First-principles data

Crystal	Symmetry	Method	Remark	E_mix (ref. K₅AuI₄ and K₅AuBr₄, both C2/m) [meV per atom]
K5AuI2Br2	Cm	WC	doubtful: it includes the strain energy of another functional's geometry	3.544